First-principles data

crystal & space group & system & theory & minimum optical phonon frequency ω$_{min}$ at the Γ point (imaginary modes negative) [1/cm] \\
\hline
SrSnO3 & Imma & -4.5% biaxial strain in the (001) plane & rigid-ion Morse (force field) & 80.97 \\
Y2CoAl8 & P4/mmm & - & SevenNet-0 (machine-learned potential) & 66.50 \\
barium lead tin hydride (Ba$_2$PbSnH$_8$) & P4mm & - & PET-MAD-S 1.6+D3(BJ) (machine-learned potential) & -773.4 \\
calcium lead zirconium oxide (CaPbZr$_2$O$_6$) & P4/mmm & - & r²SCAN & -157.2 \\
potassium zinc bismuth arsenide (K$_4$ZnBiAs) & R3m & biaxial ε$_∥$ = -1%, (10$\bar{1}$0) plane & PET-OMAD-S (machine-learned potential) & 18.40 \\
NbTaV2O8 & Pmmm & - & MACE-MPA-0 (machine-learned potential) & -138.5 \\
Cd$_3$HgSTe$_3$ & Pm & - & RPBE & 24.18 \\
CdZnO2 & R3m & -0.5% biaxial strain in the (11-20) plane & SevenNet-l3i5+D3(BJ) (machine-learned potential) & 59.10 \\